First-principles data

When a neutral missing Ru atom (next to 12 Ru) in Ru3Co (space group P-6m2, no. 187) (36-atom cell) is calculated with PBEsol (remark: doubtful), the net magnetic moment of the simulation cell (spin only) is 10.95 Bohr magnetons.
When GeSi2 (space group P2/m, no. 10) is calculated with r2SCAN, the lattice constant a is 6.748 Å, the lattice constant b is 3.901 Å, the unit-cell parameter c is 9.542 Å and the lattice angle β of the conventional cell is 90.01 deg.
We ran PBEsol+SOC on a Co-on-Pt substitution in Pt2B (space group P6_3/mmc, no. 194) (1 in 16) and found that its density of states within about 0.4 eV of the Fermi energy is 0.568 states/eV per atom, its maximum local spin moment is 1.407 Bohr magnetons and its maximum on-site orbital magnetic moment (absolute value) is 0.036 Bohr magnetons.
We ran PBEsol on a (1 0 0)-oriented surface of CaMgP (space group I4/mmm, no. 139) (4.1 Å film) and found that its electron affinity χ is 2.69 eV.
We ran HSE06 on La3CuAl3Si2 (space group P-62m, no. 189) and found that its density of states within about 0.4 eV of the Fermi energy is 0.355 states/eV per atom.
We ran r2SCAN+D3(BJ)-ATM on a (1 0 0)-oriented surface of TiVAl2 (space group I4/mmm, no. 139) (9.6 Å film) and found that its work function φ is 4.23 eV.
When MgHg4Te5 (space group R3m, no. 160) is calculated with AM05 (remark: doubtful: it includes the strain energy of another functional's geometry), the formation energy from the elements is -0.31 eV per atom.
When a nanosheet of InSbS4 (space group P2/m, no. 10) (1 layer) is calculated with rev-vdW-DF2, the IP is 6.51 eV.
We ran SOGGA on a neutral Ru-on-Ga antisite in Sc3RuCo2Ga3 (space group P31m) (27-atom cell, from the pure elements) (remark: doubtful: it includes the strain energy of another functional's geometry) and found that its formation energy E_f is 1.75 eV.
We ran PBEsol on a neutral missing Mg atom in half-Heusler MgCuSb (24-atom cell) and found that its density of states within about 0.4 eV of the Fermi energy is 0.220 states/eV per atom.
We ran PBEsol on a (1 0 0)-oriented surface of TiFe2Co5 (space group I4/mmm, no. 139) (3.9 Å film) (remark: doubtful) and found that its net magnetic moment μ is 1.54 μB/atom.
When a Ni-on-Pt substitution in LaPtPdIn (space group P-6m2, no. 187) (1 in 8) is calculated with WC (remark: doubtful: it includes the strain energy of another functional's geometry), the ΔE_sub is 1.35 eV.
When a (1 0 0)-oriented surface of FeCoPt4Ni2 (space group I4/mmm, no. 139) (9.5 Å film) is calculated with HSE06, the computed band gap is 0.00 eV.
When Zr substituting for Nb (next to 2 Al, 6 Mo and 6 Nb) in Nb6Mo5Al (space group C2/m) (1 in 12) is calculated with HSE06, the ΔE_sub is 0.42 eV.
When a thin (100)-oriented layer of AgAl (about 9 Å thick ({110} on the underlying cubic axes)) is calculated with r2SCAN, the density of states within about 0.2 eV of the Fermi energy is 0.369 states/eV per atom.
When Ca4PbTe5 (space group I4/mmm, no. 139) is calculated with HSE06, the computed band gap is 1.75 eV.
We ran PBEsol on BaLiCuAs2 (space group P4/nmm, no. 129) and found that its V/N is 20.2 A^3/atom.
We ran r2SCAN on a (0 0 1)-oriented surface of NaReF6 (space group Fm-3m, no. 225) (12.6 Å film) (remark: doubtful: the run may have ended in a false, metastable or unconverged electronic or spin state) and found that its work function φ is 6.19 eV.
We ran r2SCAN on Rb2PdBr4Cl2 (space group I4/mmm, no. 139) and found that its computed band gap is 0.64 eV.
We ran PBEsol on a neutral missing Mo atom (next to 1 S, 2 Se and 3 Te) in a sheet of Mo2SSeTe2 (36-atom cell, from the pure elements) (remark: doubtful) and found that its formation energy E_f is 4.75 eV.
When a Ta-on-Zr substitution in HfZrIr4Zn2 (space group P4/mmm, no. 123) (1 in 4) is calculated with r2SCAN, the lattice constant a is 4.447 Å, the unit-cell parameter c is 6.245 Å, the doped-site bond distance d_avg, averaged over the 8 nearest neighbours is 2.670 Å and the relative change in volume per atom is -0.545 %.
We ran HSE06 on a (1 0 0)-oriented surface of In3Ga2Te5 (space group I4/mmm, no. 139) (8.6 Å film) and found that its computed band gap is 0.00 eV.
We ran HSE06 on a (1 0 0)-oriented surface of AgZn2AlSe4 (space group I-42m, no. 121) (5.8 Å film) and found that its computed min. direct gap is 2.284 eV.
We ran HSE12 on a thin (10-10)-oriented layer of Y6MnSn2 (about 14 Å thick (on the ordered crystal's own axes), with Ge for the outermost Sn) and found that its computed band gap is 0.00 eV.